intermetallic Sc₃Pt₂Zn₉ [#12], neutral V_Zn center (8-fold site), 28-atom cell by r2SCAN => DOS within ~0.4 eV of EF 0.508 states/eV per atom
MgIrZn2 [I-4m2], Ag substituting for Mg, 1 in 9 by vdW-DF2 => DOS within ~0.4 eV of EF 0.422 states/eV per atom
hafnium zirconium niobium nitride Hf₆ZrNbN₈ [#8] by HSE06 => DOS within ~0.4 eV of EF 0.274 states/eV per atom
strontium iron zirconium oxide SrFe₂ZrO₆ [#31] by PBEsol (remark: not the ground state) => DOS within ~0.4 eV of EF 0.583 states/eV per atom, spin polarization near the Fermi level -60.52 %, max. atomic spin moment ms 2.579 μ_B
Ti8C5 [R-3m], Rh substituting for Ti (3-fold site), 1 in 16 by HSE06 => DOS within ~0.4 eV of EF 0.378 states/eV per atom
intermetallic NbRhCo₄ [#216] by PBEsol => DOS within ~0.4 eV of EF 1.339 states/eV per atom, spin polarization near the Fermi level -52.17 %, max. atomic spin moment ms 1.398 μ_B
MoSi2-type AlCr₂, Ir_Cr center, 1 in 18 by HSE06 => DOS within ~0.4 eV of EF 0.411 states/eV per atom
intermetallic Ti₄Fe₃Ir [#123] by PBEsol => DOS within ~0.4 eV of EF 0.736 states/eV per atom, spin polarization near the Fermi level 22.44 %, max. atomic spin moment ms 0.423 μ_B
intermetallic W₄PtCuAl₁₀ [#69], Ge_Al center (next to 6 Al, 1 Cu, 1 Pt and 4 W), 1 in 20 by PBEsol => DOS within ~0.4 eV of EF 0.314 states/eV per atom
Si₇C₅Ge₂ [#119] by r2SCAN+rVV10 => DOS within ~0.4 eV of EF 0.166 states/eV per atom
magnesium palladium antimonide Mg₃Pd₄Sb [#166], Bi_Sb center, 1 in 4 by r2SCAN+SOC => DOS within ~0.4 eV of EF 0.296 states/eV per atom
TiNb2TaC4 [P4/mmm], Mo substituting for Ta, 1 in 4 by LDA => DOS within ~0.4 eV of EF 0.355 states/eV per atom
Si₂CGe [#8], neutral V_Si center (site 6 of 8), 48-atom cell by HSE06 => DOS within ~0.4 eV of EF 0.173 states/eV per atom
intermetallic Fe₃Ga [#223], neutral V_Ga center, 32-atom cell by r2SCAN+rVV10 => DOS within ~0.4 eV of EF 0.638 states/eV per atom, spin polarization near the Fermi level -43.36 %, total spin moment ms of the cell 61.76 μ_B, max. atomic spin moment ms 2.792 μ_B
niobium aluminum carbide Nb₄AlC₃ [#194], Co_Al center, 25% Co by HSE12 => DOS within ~0.4 eV of EF 0.217 states/eV per atom, spin polarization near the Fermi level -3.41 %, total spin moment ms of the cell 2.87 μ_B, max. atomic spin moment ms 2.702 μ_B
barium lanthanum palladium antimonide BaLaPd₂Sb₂ [#164], neutral Pd_La center, 24-atom cell by r2SCAN (remark: doubtful) => DOS within ~0.4 eV of EF 0.520 states/eV per atom
calcium yttrium zirconium arsenide CaY₂ZrAs₄ [#10], neutral Ca_Zr center, 32-atom cell by r2SCAN+SOC => DOS within ~0.4 eV of EF 0.252 states/eV per atom
lithium iridium fluoride LiIrF₆ [#148] by LDA => DOS within ~0.4 eV of EF 0.554 states/eV per atom, spin polarization near the Fermi level -75.38 %, max. atomic spin moment ms 1.128 μ_B
intermetallic V₆IrAu [#200], neutral Bᵢ center, 32-atom cell by r2SCAN => DOS within ~0.4 eV of EF 0.974 states/eV per atom
intermetallic YCu₄Ga₆ [#187], Cd_Ga center (12-fold site), 1 in 18 by MS0 => DOS within ~0.4 eV of EF 0.300 states/eV per atom
PtHfSe₂Te₂ [#164], S_Te center, 1 in 8 by r2SCAN+rVV10+SOC => DOS within ~0.4 eV of EF 0.163 states/eV per atom
YRhPt [Imma], neutral Y vacancy, 36-atom cell by BEEF-vdW => DOS within ~0.4 eV of EF 0.745 states/eV per atom
intermetallic IrPt₂Zn [#65], neutral V_Pt center, 32-atom cell by PBEsol => DOS within ~0.4 eV of EF 0.747 states/eV per atom
intermetallic Ti₅Pd₃ [#123], neutral V_Pd center (site 2 of 2), 32-atom cell by PBEsol => DOS within ~0.4 eV of EF 0.974 states/eV per atom
CeNi9Si2 [I41/amd] by r2SCAN+rVV10 => DOS within ~0.4 eV of EF 1.061 states/eV per atom
intermetallic Ca₃Au₄Sn [#166], Ga_Sn center, 1 in 4 by PBEsol => DOS within ~0.4 eV of EF 0.399 states/eV per atom
intermetallic Y₃ZnAl₂ [#123], Ni_Al center, 1 in 8 by BEEF-vdW => DOS within ~0.4 eV of EF 0.684 states/eV per atom
TiNbWRu [Pmmm], neutral Ti-on-Nb antisite, 32-atom cell by r2SCAN => DOS within ~0.4 eV of EF 0.619 states/eV per atom
intermetallic Mg₅Pt₃ [#2], neutral V_Pt center (8-fold site), 32-atom cell by SOGGA => DOS within ~0.4 eV of EF 0.350 states/eV per atom
barium iridium phosphide BaIr₈P₄ [#2], As_P center, 1 in 8 by r2SCAN+SOC => DOS within ~0.4 eV of EF 0.396 states/eV per atom
NbCo4Cu [F-43m] by r2SCAN+rVV10 => DOS within ~0.4 eV of EF 0.966 states/eV per atom, spin polarization near the Fermi level -48.66 %, max. atomic spin moment ms 1.662 μ_B
intermetallic In₅Bi [#155], neutral V_In center (next to 3 Bi and 9 In), 24-atom cell by PBEsol => DOS within ~0.4 eV of EF 0.511 states/eV per atom